Computed values

formula, case, functional, remark, singlet TS enthalpy at 298 K with respect to the isolated reactants (step 2 of 2) [kJ mol⁻¹]
the gas-phase protolysis Ru(CH2CHCH2)2(cod) + HI → Ru(CH2CHCH2)(cod)I + CH3CHCH2, "cod: 1,5-cyclooctadiene", PBE0-D3(BJ)//ωB97X-D3(BJ), the same calculation in ωB97M-V missed its lab check on activation energies, 26.9
gas-phase reaction Ru(EtCp)(dmpd) + Si(NH2)4 → Ru(dmpd)(NH2) + Si(NH2)3(cyclo[C(CH2CH3)CHCHCHCH]), "second reactant: a molecular model of an amino group; surface modeled: silicon nitride; dmpd: 2,4-dimethylpentadienyl", PBE0-D3(BJ)//ωB97X-D3(BJ), "not checked against measurements; another of the model's groups binds in the highest saddle, which may lie too low; a lower saddle may exist", 213.5